Computed values

compound & space group & case & method & result \\
\hline
BaSrRhGe & R3m, #160 & - & r2SCAN & mean density of states in a window of roughly ±0.2 eV centred on EF 0.918 states/eV per atom; Fermi-surface average of vF 2.751 10⁵ m/s \\
CdHfPd₂ & Fm3̄m, #225 & - & HSE06 & mean density of states in a window of roughly ±0.2 eV centred on EF 0.457 states/eV per atom; Fermi-surface average of vF 7.025 10⁵ m/s; Hill-averaged shear modulus GH 41.50 GPa; isotropic Young's modulus in the Voigt–Reuss–Hill (VRH) scheme 113.8 GPa; elastic stiffness coefficient c11 174.6 GPa; elastic stiffness coefficient c12 133.9 GPa \\
CuTa₂Sb₃ & P4̄m2, #115 & - & HSE12 & mean density of states in a window of roughly ±0.2 eV centred on EF 0.409 states/eV per atom; Hill-averaged shear modulus GH 85.70 GPa; isotropic Young's modulus in the Voigt–Reuss–Hill (VRH) scheme 214.1 GPa; elastic stiffness coefficient c11 206.8 GPa; elastic stiffness coefficient c12 108.4 GPa; elastic stiffness coefficient c13 95.55 GPa \\
hcp Nb & - & - & r2SCAN & mean density of states in a window of roughly ±0.2 eV centred on EF 1.311 states/eV per atom; Fermi-surface average of vF 4.980 10⁵ m/s; E − E_bcc 309.6 meV/atom \\
SnTl₂GeP₄ & Fmm2, #42 & - & HSE06 & mean density of states in a window of roughly ±0.2 eV centred on EF 0.135 states/eV per atom \\
NbSn2S2Se4 & P3m1 & +1.2% biaxial strain in the (0001) plane & r²SCAN+D3(BJ) & mean density of states in a window of roughly ±0.2 eV centred on EF 0.589 states/eV per atom; strain-induced change in total energy 3.437 meV/atom; mean in-plane normal stress in the tension-positive convention 1.809 GPa \\
Ru₂NiAl₃ & P4/mmm, #123 & uniaxial strain ε = +0.8% along [001] & AM05 & mean density of states in a window of roughly ±0.2 eV centred on EF 0.565 states/eV per atom; strain-induced change in total energy 0.520 meV/atom; stress along the uniaxial loading direction (positive for tension) 1.990 GPa \\
Mg₄GaPb₅ & P4/mmm, #123 & - & optB88-vdW & mean density of states in a window of roughly ±0.2 eV centred on EF 0.430 states/eV per atom \\
MgLa₂Cu₃Al₄ & P4̄m2, #115 & - & r2SCAN & mean density of states in a window of roughly ±0.2 eV centred on EF 0.627 states/eV per atom \\
NiGe & P6₃/mmc, #194 & - & PBEsol & mean density of states in a window of roughly ±0.2 eV centred on EF 0.473 states/eV per atom; Fermi-surface average of vF 6.808 10⁵ m/s \\
Ga2GeTe4 & I-4m2 & - & rSCAN & mean density of states in a window of roughly ±0.2 eV centred on EF 0.564 states/eV per atom \\
Fe₄CoNi₃ & P4/mmm, #123 & - & AM05 & mean density of states in a window of roughly ±0.2 eV centred on EF 0.863 states/eV per atom; spin polarization near the Fermi level -38.92 %; max. atomic spin moment ms 2.558 μB \\